formula	space group	theory	V/N [Å^3/atom]
hexagonal Al2LaCaSi2	P-6m2	r2SCAN	22.7
cubic YB6	Pm-3m	r2SCAN	9.8